Computed values

With HSE06 on r2SCAN geometries, we obtain for an extra La atom in fluorosilicate glass (SiOF) with 7% F (charge +2, Fermi level at mid-gap, mean over cells' lowest sites) (remark: not checked against measurements; the glass is a bond-switching model) a solution energy relative to an isolated La atom of -4.60 eV.
With RPBE on r2SCAN geometries, we obtain for Mn on Cu's site in CuAl2 [I4/mcm] (remark: not checked against measurements) a heat of solution of manganese (references: bulk Mn and bulk Cu) of 0.27 eV.